DFT results

Formula  Symmetry  System  Method  Magnetic moment per atom [μ_B/atom]
BaCoHfO4  I4mm  -  LDA  0.21
Zr2Mo2InTe8  Imm2  +0.5% biaxial strain in the (001) plane  PBEsol  0.00